Calculated properties

| crystal | space group | case | functional | mean NN distance [angstrom] | distance between the top and bottom atomic planes of the slab [angstrom] | shortest interatomic distance [angstrom] |
|---|---|---|---|---|---|---|
| yttrium rhodium silicide Y2Rh3Si | P63/mmc, No. 194 | (10-10) surface plane, 14.2 Å thick layer | DFT (r2SCAN) | 2.605 | 12.91 | 2.434 |
| half-Heusler TbPtSb(110) slab | - | 4.6 Å thick layer | DFT (PBEsol) | 2.671 | 2.390 | 2.638 |
| intermetallic AgCuAl4(11-20) slab | P3m1, No. 156 | 7.1 Å thick layer | DFT (r2SCAN) | 2.635 | 5.681 | 2.426 |
| titanium tantalum niobium carbide Ti2TaNbC3 | R3m, No. 160 | (11-20) surface plane, 7.7 Å thick layer | DFT (r2SCAN) | 2.072 | 6.269 | 2.008 |